Simulation summary

r2SCAN meta-GGA gives KCuZrTe3 (Cmcm) (temperature: 300, doping: 20) a complexity factor with 10²⁰ electrons per cm³ at 300 K of 9.2, a ratio of the best axis's peak power factor with electrons at 300 K to the worst axis's at that doping of 1000, a complexity factor with 10²⁰ holes per cm³ at 300 K of 2.6 and a two-signed Seebeck coefficient at 300 K of 0 μV/K.
r2SCAN meta-GGA gives Pt2SeS (P-4m2) (temperature: 300, doping: 20) a complexity factor with 10²⁰ electrons per cm³ at 300 K of 1.1, a ratio of the best axis's peak power factor with electrons at 300 K to the worst axis's at that doping of 1.3, a complexity factor with 10²⁰ holes per cm³ at 300 K of 3.1 and a ratio of the best axis's peak power factor with holes at 300 K to the worst axis's at that doping of 1.1.
DFT (PBEsol) predicts that NaCl-type LaP (temperature: 300, doping: 20) has a complexity factor with 10²⁰ electrons per cm³ at 300 K of 5.4 and a complexity factor with 10²⁰ holes per cm³ at 300 K of 3.5.
r2SCAN meta-GGA gives cubic NiP2 (Pa-3) (temperature: 300, doping: 20) a complexity factor with 10²⁰ electrons per cm³ at 300 K of 3.0, a complexity factor with 10²⁰ holes per cm³ at 300 K of 12.1 and a ratio of the best axis's peak power factor with holes at 300 K to the worst axis's at that doping of 1.0.